| Compound | System | Method | Remark | Result |
|---|---|---|---|---|
| amorphous In-Zn oxide (In:Zn = 1:2) | Zn atom (bonded to 4 O; 2.72 Å from the defect) at an O vacancy holding one H (charge +1; as H on metal; the missing O was bonded to 3 Zn; nearest metals Zn at 1.7 Å, Zn at 1.8 Å, Zn at 2.7 Å, Zn at 2.9 Å and Zn at 3.2 Å) | LAK on r²SCAN geometries | such values missed their lab check; a learned potential made the glass | ⁶⁷Zn C_Q 31.1 MHz |
| amorphous ternary oxide containing indium and zinc in a mole ratio of 1 to 5 | Zn atom (with a share of the trapped electrons; neighbours O at 1.96 and 2.02 Å; H at 1.76 Å; nearest metal Zn at 2.51 Å; 1.71 Å from the defect) at an O vacancy with one H 2.7 Å away (charge -1; as H on metal; the missing O was bonded to 4 Zn; the metals nearest to the vacant site are Zn at 1.6 Å, Zn at 1.7 Å, Zn at 1.7 Å, Zn at 2.8 Å and Zn at 3.1 Å) | r2SCAN | such values missed their lab check; a learned potential made the glass; metals trap two of the electrons, and in HSE06 such forms are almost never as stable as charge +1 | ⁶⁷Zn C_Q 10.5 MHz; quadrupolar asymmetry 0.83 |
| amorphous ternary oxide containing gallium and zinc in a mole ratio of 1 to 2 | Zn atom (bonded to 4 O; 3.36 Å from the defect) at interstitial H (charge -1; as H on metal; nearest metals Ga at 1.7 Å, Zn at 1.7 Å, Ga at 2.6 Å, Zn at 2.9 Å and Zn at 3.3 Å) | r2SCAN | such values missed their lab check; a learned potential made the glass; usually not the lowest form at this charge | ⁶⁷Zn C_Q 14.8 MHz; quadrupolar asymmetry 0.73 |
| amorphous 2:1:3 indium-gallium-zinc oxide | Zn atom (bonded to 4 O; 2.80 Å from the defect) at an O vacancy (charge +2; the missing O was bonded to 2 In and 1 Zn; nearest metals In at 2.3 Å, In at 2.5 Å, Zn at 2.8 Å, Ga at 2.9 Å and Ga at 3.0 Å) | HSE06 on r²SCAN geometries | such values missed their lab check; a learned potential made the glass; the sign means little, as η is near 1 | ⁶⁷Zn C_Q -37.1 MHz |
| amorphous ternary oxide containing gallium and zinc in a mole ratio of 2 to 1 | Zn atom (bonded to 4 O at 1.95 to 2.09 Å), defect-free quenched configuration #7 | LAK on r²SCAN geometries | such values missed their lab check; a learned potential made the glass | ⁶⁷Zn C_Q 34.0 MHz |
| amorphous 5:1:6 indium-gallium-zinc oxide | Zn atom (bonded to 4 O; 2.83 Å from the defect) at an O vacancy (charge 0; the missing O was bonded to 1 In and 2 Zn; nearest metals In at 1.3 Å, Zn at 1.7 Å, Zn at 2.7 Å, Zn at 2.8 Å and Zn at 3.2 Å) | r2SCAN | such values missed their lab check; a learned potential made the glass; includes a lasting rearrangement of the glass | ⁶⁷Zn C_Q 24.0 MHz; quadrupolar asymmetry 0.61 |
| amorphous Ga-Zn oxide (Ga:Zn = 1:5) | Zn atom (bonded to 4 O; 2.67 Å from the defect) at interstitial H (charge +1; as a hydroxyl; nearest metals Zn at 2.5 Å, Zn at 2.6 Å, Zn at 2.6 Å, Zn at 2.7 Å and Zn at 2.7 Å) | HSE06 on r²SCAN geometries | such values missed their lab check; a learned potential made the glass; includes a lasting rearrangement of the glass | ⁶⁷Zn C_Q 26.3 MHz |
| amorphous ternary oxide containing gallium and zinc in a mole ratio of 1 to 1 | Zn atom (bonded to 3 O and 1 H; to 4 O without the defect; 2.10 Å from the defect) at an O vacancy holding one H (charge +1; as H on metal; the missing O was bonded to 1 Ga and 3 Zn; nearest metals Ga at 1.9 Å, Zn at 2.1 Å, Zn at 2.7 Å, Ga at 2.8 Å and Zn at 3.1 Å) | r2SCAN | such values missed their lab check; a learned potential made the glass | ⁶⁷Zn C_Q 49.0 MHz; quadrupolar asymmetry 0.25 |
| amorphous ternary oxide containing indium and zinc in a mole ratio of 1 to 1 | Zn atom (bonded to 4 O; 2.69 Å from the defect) at an O vacancy (charge +2; the missing O was bonded to 2 In and 2 Zn; nearest metals In at 2.4 Å, In at 2.7 Å, Zn at 2.7 Å, Zn at 2.7 Å and Zn at 2.7 Å) | r2SCAN | such values missed their lab check; a learned potential made the glass | ⁶⁷Zn C_Q 24.7 MHz; quadrupolar asymmetry 0.35 |
| amorphous In-Zn oxide (In:Zn = 1:3) | Zn atom (bonded to 4 O; 3.70 Å from the defect) at an O vacancy (charge 0; the missing O was bonded to 1 In and 3 Zn; nearest metals Zn at 1.8 Å, Zn at 1.9 Å, In at 2.2 Å, Zn at 2.8 Å and Zn at 3.4 Å) | LAK on r²SCAN geometries | such values missed their lab check; a learned potential made the glass | ⁶⁷Zn C_Q 22.8 MHz |
| amorphous 1:3:6 indium-gallium-zinc oxide | Zn atom (bonded to 4 O; 2.96 Å from the defect) at an O vacancy (charge +2; the missing O was bonded to 4 Zn; nearest metals Zn at 2.4 Å, Zn at 2.8 Å, Zn at 3.0 Å, Zn at 3.1 Å and Ga at 3.6 Å) | r2SCAN | such values missed their lab check; a learned potential made the glass; includes a lasting rearrangement of the glass | ⁶⁷Zn C_Q -22.9 MHz; quadrupolar asymmetry 0.76 |
| amorphous 3:1:2 indium-gallium-zinc oxide | Zn atom (bonded to 4 O; 3.95 Å from the defect) at interstitial H (charge -1; as H on metal; nearest metals In at 1.9 Å, In at 2.0 Å, Zn at 2.3 Å, Zn at 2.8 Å and In at 3.2 Å) | r2SCAN | such values missed their lab check; a learned potential made the glass; usually not the lowest form at this charge | ⁶⁷Zn C_Q -27.4 MHz; quadrupolar asymmetry 0.24 |
| amorphous 1:3:2 indium-gallium-zinc oxide | Zn atom (bonded to 3 O and 1 H; to 4 O without the defect; 1.66 Å from the defect) at an O vacancy holding two H (charge 0; as two H on metals; the missing O was bonded to 2 Ga and 2 Zn; nearest metals Zn at 1.9 Å, Ga at 2.0 Å, Ga at 2.1 Å, Zn at 2.4 Å and Zn at 3.4 Å) | HSE06 on r²SCAN geometries | such values missed their lab check; a learned potential made the glass | ⁶⁷Zn C_Q -18.3 MHz |